First-principles data

Compound  Symmetry  Method  Mean interatomic distance between germanium and its 4 nearest neighbouring atoms [Å]
GeSi₃  C2/m, #12  HSE06  2.405